Q: What does r²SCAN+rVV10 give for Sn3Te2Se (Immm)?
A: The mean Bader atomic volume of tin is 25.2 Å^3, the mean Bader atomic volume of tellurium is 36.9 Å^3 and the mean Bader atomic volume of selenium is 31.2 Å^3.

Q: What does DFT-r2SCAN give for SrNi2Ga2 (Fddd)?
A: The Re(ε) at 633 nm is -5.8 and the absorptive part ε2 of the complex permittivity for 633 nm light is 11.

Task: estimate the DFT-r2SCAN result for Ca2YCu4Ge4 (Immm).
Answer: electric field gradient (EFG) Vzz at copper nuclei -1.81 ×10²¹ V/m², EFG asymmetry (Cu) 0.75, magnitude of the Cu quadrupole coupling constant 9.63 MHz and maximum copper nuclear quadrupole resonance (NQR) frequency 5.25 MHz

Task: estimate the r²SCAN+rVV10 result for triclinic C18H12Cl2N2O4 (P-1, triclinic).
Answer: n(C 2p) per atom summed over filled states 2.4, normalized first moment of the occupied C 2p projected density of states about the VBM -5.98 eV, n(H 1s) per atom summed over filled states 0.6, normalized first moment of the occupied H 1s projected density of states about the VBM -7.11 eV, n(O 2p) per atom summed over filled states 4.6 and normalized first moment of the occupied O 2p projected density of states about the VBM -3.71 eV

Q: What does DFT-r2SCAN give for Pd5InSe (P4/mmm)?
A: The R(450 nm) is 56 %, the R(550 nm) is 57 %, the R(633 nm) is 63 % and the R(650 nm) is 64 %.

Q: What does DFT-r2SCAN give for Ca2La5Si2 (Cmce)?
A: The 3d-projected local density of states at the Fermi level per eV per calcium atom is 0.41, the 5d-projected local density of states at the Fermi level per eV per lanthanum atom is 0.96, the 4f-projected local density of states at the Fermi level per eV per lanthanum atom is 0.080 and the 3p-projected local density of states at the Fermi level per eV per silicon atom is 0.18.

Task: estimate the DFT-r2SCAN result for cubic Ba3Cu4Pd4 (I-43m, cubic).
Answer: C_abs/V of a small sphere in water (400–700 nm) 19 μm²/μm³ and C_abs/V of a small sphere in water (700–1350 nm) 4.0 μm²/μm³

Q: What does DFT-r2SCAN give for tetragonal Al3Ca2Pt4Zn (P-4m2, tetragonal) (remark: metallic, and in good metals electrons carry most of the heat)?
A: The ratio of bulk modulus to shear modulus is 3.54, the speed of longitudinal sound waves is 4.22 km/s, the S-wave velocity VS is 1.91 km/s, the average elastic wave velocity vm is 2.15 km/s, the Debye temperature θD is 243 K and the lower limit of lattice thermal conductivity is 0.64 W/m·K.

Task: estimate the DFT-r2SCAN result for hexagonal Au3In6Sr2 (P-62m, hexagonal).
Answer: unscreened plasma energy of the conduction electrons 3.81 eV, minimum principal-axis bare plasma energy ħω_p,min 3.15 eV, lowest plasmon energy 10.92 eV, quasi-static Q_LSPR (−ε1/ε2) at 633 nm 0.32, solar-weighted absorptance of an optically thick sample 35 % and visible light transmission (VLT) through a 10 nm film 23 %

Task: estimate the DFT-r2SCAN result for cubic InNi4Sc (F-43m, cubic).
Answer: ħω_p 3.54 eV, rms Fermi velocity ⟨v_F²⟩^(1/2) 2.96 ×10⁵ m/s and ρλ 12.0 ×10⁻¹⁶ Ω m²

Task: estimate the DFT-r2SCAN result for trigonal terbium oxysulfide (P-3m1, trigonal).
Answer: ratio of bulk modulus to shear modulus 1.83, speed of longitudinal sound waves 5.42 km/s, S-wave velocity VS 3.05 km/s, average elastic wave velocity vm 3.39 km/s, Debye temperature θD 396 K and lower limit of lattice thermal conductivity 0.98 W/m·K

Task: estimate the r²SCAN+rVV10 shifted to the HSE06 gap result for orthorhombic AgCsHgS2 (Cmme, orthorhombic).
Answer: refractive index at 589 nm for light polarized along a 2.54, refractive index for 589 nm light polarised parallel to the b-axis 2.50 and refractive index along the c axis at 589 nm 2.49

Q: What does DFT-HSE06 give for cubic Au4CaSn (F-43m, cubic)?
A: The calculated energy gap including spin-orbit interaction is 0.00 eV.

Q: What does DFT-HSE06 give for monoclinic GeNa2PuSe4 (P2/m, monoclinic)?
A: The calculated VBM–CBM gap is 0.63 eV.

Task: estimate the DFT-r2SCAN result for Y4Ag2InAl (R-3m).
Answer: mean Bader atomic volume of yttrium 17.6 Å^3, mean Bader atomic volume of silver 29.7 Å^3, mean Bader atomic volume of indium 35.8 Å^3 and mean Bader atomic volume of aluminum 32.5 Å^3

Task: estimate the r²SCAN shifted to the HSE06 gap result for orthorhombic IrO5Sr2 (Pnma, orthorhombic).
Answer: n∞ 2.46, high-frequency dielectric constant 6.04, refractive index at 589 nm 3.01, zero-frequency electronic birefringence Δn(0) 0.048, optical anisotropy Δn (589 nm) 0.266 and threshold energy for direct absorption of 1 per micrometer 2.14 eV